First-principles data

r²SCAN gives a Ga atom (bonded to 4 O; 2.71 Å from the defect) at interstitial H (charge -1; as H on metal; nearest metals Ga at 1.6 Å, Zn at 2.0 Å, Ga at 2.7 Å, Ga at 2.8 Å and Zn at 3.0 Å) in a-InGaZnO4 (cooling rate 3 K/ps) (remark: not checked against measurements; a learned potential made the glass; usually not the lowest form at this charge; without the cell's charged background, about 0.2 eV higher per unit of positive charge; with the core hole its sign may differ) an initial-state Ga 1s binding-energy shift (relative to its element's mean in the defect-free film) of -0.07 eV and an initial-state Ga 1s binding-energy shift (relative to the same atom without the defect) of -0.52 eV.